Calculations on monoclinic HgZnCdSe₃ (Cc) (-2% uniaxial deformation along [010]) with r2SCAN+D3(BJ)-ATM yield an elastic strain energy of 1.757 meV atom⁻¹ and a longitudinal stress in uniaxial tension (+) or compression (−) of -1.059 GPa.
With PET-MAD-S 1.6 (machine-learned potential), we obtain for Pb4CdSnTe6 (P-3m1) a volume per atom of 33.5 Å³/atom.
Calculations on orthorhombic CaPtGe (Imm2) (P = 4.5 GPa) with r²SCAN yield a d_max from Pt to its first coordination shell of 2.531 Å and a relative volume change of -4.262 %.
With r²SCAN, we obtain for Y3PdZn2 (P-3m1) a unit-cell edge length a of 4.994 Å, a c-axis lattice parameter of 6.152 Å, a crystal density of 6.296 g/cm³ and an average nearest-neighbor distance ⟨dNN⟩ of 3.031 Å.
With GGA-PBEsol, we obtain for tetragonal Ta₂Zr₂Ru (I4/mmm) a lowest zone-centre optic mode frequency (negative when imaginary) of 84.58 cm-1.
With GGA-PBEsol, we obtain for tetragonal Sc₂MgSi₂ (P4/mbm) a lowest zone-centre optic mode frequency (negative when imaginary) of 158.2 cm-1, a 300 K lattice-scattering resistivity in the basal plane of 41.92 μΩ·cm, a phonon-limited resistivity along the c axis at 300 K of 30.56 μΩ·cm, an e-ph coupling constant of 0.238 and an electronic mean free path at T = 300 K of 7.981 nm.
Calculations on tetragonal Ca₆Mg₂CuAg₃ (I4mm) with PET-OMat-S (machine-learned potential) yield an incompressibility of 29 GPa.
Calculations on tetragonal TiMoN (P4/nmm) with PBEsol+DMFT yield a largest screened d-shell local moment in the paramagnetic phase of 0.095 Bohr magnetons, a largest instantaneous d-shell magnetic moment of 1.731 Bohr magnetons and a quasiparticle mass enhancement of 1.130.